According to ωB97X-D3(BJ), the gas-phase transition state for the protolysis RuOF4 + (CH3)2NNH2 → RuO(CH3N(CH3)NH)F3 + HF (singlet path) has a magnitude of the imaginary frequency of 773 cm-1 and a total Hirshfeld charge on the first reactant's atoms of -0.37 e.

At the PBE0-D3(BJ)/SMD//B3LYP-D4 level, the aqueous cleavage of the Cd-Se bond of Cd(OH)(H2O)2-SeH (a cluster model of CdSe) by OH⁻ (3 further explicit waters, etchant at 1 mol/L, hydrolysis) (remark: this method missed its lab check; includes the metal's uptake of water; the metal may hold too few waters) shows a Gibbs energy of the reactant complex relative to the separated reactants (25 °C) of -23.7 kJ/mol, a Gibbs energy of the transition state relative to the separated reactants (Cd-Se breaks, 25 °C) of 38.4 kJ/mol and a Gibbs energy of the product complex relative to the separated reactants (25 °C) of 24.4 kJ/mol.

According to PBE0-D4//rev-vdW-DF2, bulk solid Mn(C11H12N)(CO)3 (molecular crystal, space group P-1, 2 formula units per primitive cell) (remark: the same calculation in rev-vdW-DF2 missed its lab check on differences between like compounds) has a static sublimation energy (no vibrations) of 100.9 kJ/mol, a sublimation enthalpy at 298 K of 95.8 kJ/mol and a D4 dispersion part of the static sublimation energy of 107.5 kJ/mol.

At the r²SCAN+rVV10//rev-vdW-DF2 level, the reaction Ti(cyclo[CCHCHCHCH])Cl3* → TiCl3* + cyclo[CCHCHCHCH]* on Si/Ti-terminated C54-TiSi2(131) (axes a < b < c) (remark: this method puts whole depositions too far uphill; an adsorbate's ring lies on the surface, and has nearly left its metal; close to its periodic image, so may depend on the cell's size) shows a reaction energy (each species adsorbed separately) of -1.44 eV.

According to r²SCAN+rVV10, a gain peak (mostly the symmetric N-H stretch of NH2 bonded to Si) in the infrared difference spectrum (after less before, reacting groups only, field normal to the surface, 20 cm-1 line width) of the step N-H* + SiMe3(NMe2) → N-SiMe3* + HNMe2 on fully passivated Si(100)-2×1 with one NH2 on each dimer atom along one side of the row and one H on each along the other (1.2 nm² cell) (remark: the product may have lower forms) has a harmonic wavenumber of 3457 cm-1.

According to LAK on r²SCAN geometries, an In atom (with a share of the trapped electrons; neighbours O at 2.08, 2.12, 2.17 and 2.59 Å; nearest metal In at 3.03 Å; 1.7 Å from the defect) at an O vacancy (charge 0; the missing O was bonded to 2 In, 1 Ga and 1 Zn; nearest metals In at 1.7 Å, In at 1.9 Å, Zn at 2.6 Å, Ga at 3.2 Å and Ga at 3.3 Å) in amorphous In-Ga-Zn oxide (In:Ga:Zn = 5:1:3) (remark: such values missed their lab check, which had only other elements; a learned potential made the glass) has a quadrupole coupling C_Q of ¹¹⁵In of 159 MHz and a field-gradient asymmetry η of 0.27.

At the detailed balance with unit sticking on r²SCAN+rVV10//rev-vdW-DF2 level, Al(CH3)2I adsorbed on Al-terminated D023-ZrAl3(110) (remark: the same calculation in rev-vdW-DF2 missed its lab check on binding energies; some starts fell apart, so it may be short-lived) shows a log10 of the desorption rate constant in s⁻¹ (200 °C) of 1.8, a log10 of the desorption rate constant in s⁻¹ (300 °C) of 4.6 and a log10 of the desorption rate constant in s⁻¹ (400 °C) of 6.5.

According to DD-PBE0 on HSE06 geometries, a Sn–N defect pair (Sn_Hf–N_O) in baddeleyite-type HfO2 (charge +2, spin 1/2, on the O site with 3 Hf at a mean 2.08 Å, about C1 symmetry, nucleus: Hf with 7 O at 2.03 to 2.25 Å, 3.08 Å from the atom with the most spin) (remark: the isotropic part lacks core polarization) has an isotropic ¹⁷⁷Hf hyperfine coupling a of 26.1 MHz and an axial ¹⁷⁷Hf hyperfine coupling b (A∥ = a + 2b) of 2.71 MHz.

According to ωB97X-D3(BJ), the gas-phase protolysis Rh(hfac)(CO)2 + (CH3)2NNH2 → Rh(CH3N(CH3)NH)(CO)2 + Hhfac (Hhfac: hexafluoroacetylacetone (enol), hfac: hexafluoroacetylacetonate) has a Rh-N distance (new bond in the first product) of 2.02 Å, a Rh-N Mayer bond order (new bond in the first product) of 1.08, a Hirshfeld charge on the Rh in the first product of 0.14 e, a H-O distance (new bond in the second product) of 0.99 Å and a H-O Mayer bond order (new bond in the second product) of 0.88.

At the optB88-vdW on rev-vdW-DF2 geometries level, an ordered monolayer of the amine C10H6F17N (R-NH2 → RNH2*, R = 1H,1H,2H,2H-perfluorodecyl) on pristine (100) face of MgO (3.79 molecules per nm², 2 per cell) (remark: not checked against measurements) shows a reaction energy per molecule (from the uncoated surface and the gas, negative if favourable) of -1.86 eV.

According to PBEsol on HSE06 geometries, a Cu–Hf defect pair (Cu_i–Hf_Si) in α-quartz SiO2 (charge 0, spin 1/2, about C1 symmetry) (remark: this charge is never the stable one) has a net spin on all the Cu atoms of 0.43 electrons, a net spin on all the Hf atoms of 0.16 electrons, a net spin on all the O atoms of 0.39 electrons and a net spin on all the Si atoms of 0.02 electrons.

At the r²SCAN+rVV10//rev-vdW-DF2 level, CH3CH2CH2CH3 adsorbed on RuAl(110) exposing both Al and Ru atoms (remark: the same calculation in rev-vdW-DF2 missed its lab check; the slab's lower magnetic state isn't used) shows an adsorption energy (negative if bound) of -0.74 eV and a formation energy (against CH4(g) and H2(g)) of 1.48 eV.

According to rev-vdW-DF2 with spin-orbit coupling, monolayer GaS on a polar monolayer of CuGaP2Se6 (√3×√3 on 1×1 cells, rotated by 30°, the polar layer strained to fit, the polar layer's dipole away from GaS, which lies on its side without the Cu) (remark: not checked against measurements) has a valence band maximum relative to the vacuum above (at Γ in the supercell's folded zone) of -5.604 eV, a share of the valence band maximum on layer 1 from the bottom of 100 %, a share of the valence band maximum on layer 2 from the bottom of 0.00 %, a conduction band minimum relative to the vacuum above (at Γ in the supercell's folded zone) of -4.815 eV, a share of the conduction band minimum on layer 1 from the bottom of 93 % and a share of the conduction band minimum on layer 2 from the bottom of 7 %.

At the DD-PBE0 on HSE06 geometries level, Ca on Ga's site next to Fe on Ga's site in wurtzite GaN [P63mc] (charge -1, spin 5/2, about Cs symmetry, nucleus: Ga with 4 N at 1.90 to 1.96 Å, 3.21 Å from the atom with the most spin, mean of 2 alike) (remark: the isotropic part lacks core polarization) shows an isotropic ⁶⁹Ga hyperfine coupling a of 9.91 MHz and an axial ⁶⁹Ga hyperfine coupling b (A∥ = a + 2b) of 1.57 MHz.

According to harmonic transition-state theory on rev-vdW-DF2, N2O* → NO* + N* on Mo(110) already carrying 2.7 × 10¹⁴ CH2CHCH2/cm² (1.12 nm² cell) (remark: this method missed its lab check on clean surfaces' barriers) has a log10 of the backward rate constant in s⁻¹ (300 °C, per site at unit coverages) of -7.6 and a log10 of the reaction probability per collision from the gas (300 °C, if the layer doesn't block it) of 0.0.

At the DD-PBE0 on HSE06 geometries level, an O–O defect pair (O_C–O_C) in cubic diamond (C) (charge -1, spin 1/2, about Cs symmetry, nucleus: O with 2 C at 1.37 Å, part of the defect, 2.61 Å from the atom with the most spin) shows an isotropic ¹⁷O hyperfine coupling a of 7.41 MHz, an axial ¹⁷O hyperfine coupling b (A∥ = a + 2b) of -5.78 MHz, a quadrupole coupling eQVzz/h of ¹⁷O of -13.5 MHz and a net spin on the atom (in its Voronoi cell) of 0.026 electrons.